Computed values

| Crystal | Space group | System | Method | Effective mass of electrons [mₑ] |
|---|---|---|---|---|
| CdHgZn3Te5 | Cm | +1% uniaxial strain along [001] | DFT (PBEsol) | 0.05 |
| ZnGeO2 | P4mm | - | DFT-LDA | 0.94 |